Calculated properties

C54-TiSi2(311)/Si(111) interface with Sc substituted for Ti, 1.3·10¹⁴ at./cm² / hybrid DFT (HSE06) (remark: the contact is strongly strained; an idealized interface; the same calculation in r2SCAN failed its lab check) / energy relative to the main interface site (in place of Ti, in the first atomic layer of C54-TiSi2): 0.00 eV / energy relative to the main interface site (in place of Ti, in the interior of C54-TiSi2): 0.63 eV
HfSiO4 (100) with a LiGa (110) overlayer / r2SCAN+rVV10 / shortest distance across: 1.85 Å / interface dipole: 0.12 eV
LaC2/GaN (0001) stack / r2SCAN with HSE06 band edges (remark: this method failed its lab check) / electron barrier: 0.82 eV / hole barrier: 2.34 eV
LaOF (100) with a Ge3N4 (10-10) overlayer / r2SCAN+rVV10 / work of separation: 1.89 J/m² / shortest distance across: 1.73 Å / interface dipole: 1.39 eV
ZrSe2 on MoSeTe / r2SCAN+rVV10 with HSE06 band edges (remark: unreliable, as it has next to no gap) / electron barrier from the lower sheet into the upper: -1.313 eV
WSi2/F-terminated diamond (111) stack / DFT (r2SCAN) / interface energy: -3.13 J/m²
Zr5Si3/Si (111) stack, with interfacial Zn / r2SCAN with HSE06 band edges (remark: this method failed its lab check) / electron barrier: 0.33 eV / hole barrier: 0.79 eV
film of CaO (100) on Sm2O2S (0001) / r2SCAN+rVV10 with HSE06 band edges (remark: 4f levels left out) / valence offset (film less substrate): -0.21 eV / conduction offset (film less substrate): 1.17 eV